hexagonal Al$_3$BC$_3$ (P6$_3$cm, #185), Co substitutional on Al, Wyckoff 6c, x = 0.35, y = 0, z = 0.89 by r²SCAN with HSE06 band edges -> (+/0) CTL above the VBM 0.44 eV, (+/0) CTL below the CBM 2.14 eV, (0/-) CTL above the VBM 0.85 eV, (0/-) CTL below the CBM 1.73 eV, (-/2-) CTL above the VBM 2.12 eV, (-/2-) CTL below the CBM 0.46 eV
cristobalite-like GeSe2 (I-42d), interstitial H by HSE -> (+/-) CTL above the VBM 1.59 eV, (+/-) CTL below the CBM 0.88 eV
zinc-blende SiGe (F-43m), P on Si's site next to a vacancy of Si, an ordered alloy by HSE (remark: P_Si–v_Si(-1) can rearrange into a lower defect; P_Si–v_Si can rearrange into a lower defect) -> (0/-) CTL above the VBM 0.52 eV, (0/-) CTL below the CBM 0.58 eV
alpha-quartz SiO2 (P3221), B on Si's site next to interstitial Na by PBE0 -> (+/0) CTL above the VBM 1.44 eV
rutile titania (P4$_2$/mnm, #136), Ga substitutional on Ti complexed with a Mg substitutional on Ti by HSE (remark: sensitive to the host's soft mode; Ga_Ti–Mg_Ti(0) may not be converged) -> (0/3-) CTL above the VBM 0.38 eV, (0/3-) CTL below the CBM 3.00 eV
monoclinic CdAg$_2$SiTeSe$_3$ (Cm, #8), F substitutional on Te by r²SCAN+rVV10 with HSE06 band edges -> (+/0) CTL above the VBM 1.19 eV, (+/0) CTL below the CBM 0.02 eV
Si2(CN2)N2 (Aea2), B on C's site by DD-RSH-CAM (remark: further charges may be stable) -> (+/0) CTL above the VBM 0.69 eV, (+/0) CTL below the CBM 6.77 eV, (0/-) CTL above the VBM 2.63 eV, (0/-) CTL below the CBM 4.83 eV
tetragonal MoIn$_2$O$_6$ (P4$_2$/mnm, #136), interstitial Mo by HSE -> (6+/5+) CTL above the VBM 1.73 eV, (6+/5+) CTL below the CBM 0.59 eV